First-principles data

1. Ba3CdIn2 [P-3m1]: DFT (PBE) mass density 5.36 g/cm3, energy above the lowest-energy combination of other phases 11 meV per atom, crystal binding energy relative to isolated atoms 2.23 eV atom⁻¹, density of states at the Fermi level 0.67 per eV per atom
2. ScIr3B [Pm-3m]: r2SCAN meta-GGA mass density 15.05 g/cm3, crystal binding energy relative to isolated atoms 7.02 eV atom⁻¹, density of states at the Fermi level 0.417 per eV per atom
3. InNbS2 [P-6m2]: r2SCAN+rVV10 mass density 5.72 g/cm3, energy above the lowest-energy combination of other phases 31 meV per atom, crystal binding energy relative to isolated atoms 4.92 eV atom⁻¹, density of states at the Fermi level 0.31 per eV per atom
4. tetragonal BaTiO3 [P4mm]: r2SCAN+rVV10 mass density 6.05 g/cm3, energy above the lowest-energy combination of other phases -47 meV per atom, crystal binding energy relative to isolated atoms 6.63 eV atom⁻¹; vs observed: density = 6 g/cm³ (300 K)
5. SrNb2WSe6 [P-62m]: r2SCAN+rVV10 mass density 6.37 g/cm3, crystal binding energy relative to isolated atoms 5.18 eV atom⁻¹
6. AcAgCdSe3 [Cmcm]: r2SCAN meta-GGA mass density 7.22 g/cm3, crystal binding energy relative to isolated atoms 3.69 eV atom⁻¹
7. CaCu2SnSe4 [I222]: r2SCAN meta-GGA mass density 5.06 g/cm3, crystal binding energy relative to isolated atoms 3.62 eV atom⁻¹
8. Li2LaP2 [I4/mmm]: r2SCAN meta-GGA mass density 3.96 g/cm3, energy above the lowest-energy combination of other phases 108 meV per atom, crystal binding energy relative to isolated atoms 3.85 eV atom⁻¹, density of states at the Fermi level 0.43 per eV per atom